At the r2SCAN level, an InCuRhCa2(011) slab (space group No. 44) (top layer Ca, then Rh) shows a work function of 3.07 eV.

At the r2SCAN level, the (10-1) surface of Ni2GeSi (space group P21/m) (ending in Ge over Si) shows a work function of 4.99 eV.

At the r2SCAN level, the (101) surface of Fe6GaSi (space group P4/mmm) (ending in half a plane of Fe over 2 Fe, 2 Fe and GaSi) shows a work function of 4.08 eV.

According to r2SCAN, a K2Cs(10-11) slab (space group No. 194) (top layer Cs, then 2 K) has a work function of 2.09 eV.

At the r2SCAN level, a Sn2Ni2La(001) slab (space group No. 129) (top layer La, then Sn) shows a work function of 2.15 eV.

According to r2SCAN, a Pt2Mo(001) slab (space group No. 71) (top layer Pt, then Mo) has a work function of 5.47 eV.

At the r2SCAN level, an Ir3LaGe2(10-10) slab (space group No. 191) (top layer a half-occupied layer of Ir, then Ge) shows a work function of 4.92 eV.

According to r2SCAN, a GaCoFe2(111) slab (space group No. 216) (top layer Fe, then Ga) has a work function of 3.94 eV.